Computed values

calcium monoaluminate (space group P21/m) (+1.6% biaxial strain in the (001) plane, other dimensions held) was studied in PBEsol, where its lowest optical phonon at the zone centre (negative if imaginary) equals 136.1 cm⁻¹. Y2Ru2Ga (space group Immm) was studied in HISS (remark: without LO-TO splitting), where its highest zone-center phonon frequency equals 220 cm⁻¹. Within r2SCAN, K2Pb2Se3 (space group C2/m) is found to have a formation energy of -0.9 eV per atom. Li2TaBiO6 (space group R3) was studied in SevenNet-l3i5+D3(BJ) (machine-learned potential) (remark: without LO-TO splitting), where its highest zone-center phonon frequency equals 770 cm⁻¹. Within PBEsol, LaSc5O9 (space group Cm) (-0.8% uniaxial strain along [010]) is found to have a theoretical band gap of 3.1 eV. Within PET-OMat-S (machine-learned potential), HfTi3C4 (space group Pm-3m) is found to have a longitudinal speed of sound in a polycrystal of 8.024 km/s, a transverse speed of sound in a polycrystal of 4.732 km/s and an elastic Debye temperature of 704.7 K. Within HSE06, TiGeAs (space group I4mm) is found to have a lowest optical phonon at the zone centre (negative if imaginary) of 131.4 cm⁻¹. Within MACE-MPA-0 (machine-learned potential), MgRhCu2 (space group I4/mmm) (remark: doubtful: it relaxed to a cell whose proportions differ from the given one's by over 8%) is found to have a bulk modulus of 117 GPa. Within TPSSh, AuIrTe2 (space group R-3m) is found to have a theoretical smallest direct gap of 1.755 eV. Within MACE-MPA-0 (machine-learned potential), LuZrPd2Sb2 (space group P-3m1) is found to have a volume of 21 Å³ per atom. Within PBEsol, ScCu3AuSn (space group R3m) is found to have a volume of 16 Å³ per atom. Cu2AuAsSe4 (space group I-42m) was studied in MACE-MPA-0 (machine-learned potential) (remark: doubtful: the cell and its end members may not have kept one structure), where its energy of mixing from Cu3AsSe4 and Au3AsSe4 in the I-42m structure equals -0.957 meV/atom. Within LDA, SrCa2Te3 (space group P-3m1) is found to have a hole mass (harmonic mean over directions) of 0.276 m_e. Within r2SCAN, Y3Ir2Au (space group P4/mmm) (remark: doubtful) is found to have an electron-phonon coupling constant λ of 0.250. Within r2SCAN, Sc2RhPd (space group P4/mmm) is found to have a density of states within about 0.2 eV of the Fermi level of 0.500 states/eV per atom and a mean Fermi velocity of 5.565 10⁵ m/s. Nb4CuGa (space group I422) was studied in HSE06, where its bulk modulus equals 186 GPa.